crystal & space group & system & method & remark & result \\
\hline
LaPt3P & P4mm & - & HSE06 & - & density of electronic states g(E) within roughly 0.2 eV on either side of the Fermi level 0.445 states/eV per atom; Hill shear modulus 64.70 GPa; E_VRH 172.0 GPa; stiffness matrix element C11 227.1 GPa; stiffness matrix element C12 125.3 GPa; stiffness matrix element C13 134.6 GPa \\
V2FePd5 & I4/mmm & on the lattice of Co2FePd5 & r2SCAN & - & density of electronic states g(E) within roughly 0.2 eV on either side of the Fermi level 0.924 states/eV per atom; spin polarization near the Fermi level -19.03 %; highest spin moment of any atom 3.524 μB \\
beta-ZrSi & Cmcm & +1% biaxial strain in the (010) plane & PBEsol & - & density of electronic states g(E) within roughly 0.2 eV on either side of the Fermi level 0.286 states/eV per atom; elastic strain energy 3.645 meV per atom; average in-plane stress (σxx + σyy)/2 (tensile > 0) 3.308 GPa \\
hexagonal Hf₂Sn & P6₃/mmc, No. 194 & - & r2SCAN+SOC & doubtful & density of electronic states g(E) within roughly 0.2 eV on either side of the Fermi level 0.379 states/eV per atom \\